Computed values

tetragonal Au₃ZnGa₂ [P4/mmm, no. 123] / DFT (r2SCAN) / ρλ product along [001]: 12.26 10⁻¹⁶ Ω m²